Computed values

1. pyrite-type PbO2, Ga_Pb center, 1 in 8: N12 total magnetic moment per cell 1.032 Bohr magnetons, maximum local spin moment 0.135 Bohr magnetons
2. WPt6Ni (space group P4/mmm, no. 123), neutral V_Ni center, 32-atom cell: PBEsol (remark: doubtful) total magnetic moment per cell 1.991 Bohr magnetons
3. 1T-PtS2, Sb_S center, 1 in 18: BEEF-vdW (remark: doubtful) total magnetic moment per cell 0.400 Bohr magnetons, maximum local spin moment 0.048 Bohr magnetons
4. chalcopyrite MgSiAs2, Ru_Mg center, 1 in 10: PBEsol total magnetic moment per cell 2 Bohr magnetons, maximum local spin moment 0.873 Bohr magnetons